Crystal; Symmetry; Method; Remark; Enthalpy of formation [eV per atom]
TiCoNi2Si8; Cmmm, No. 65; PBE; doubtful: it includes the strain energy of another functional's geometry; -0.24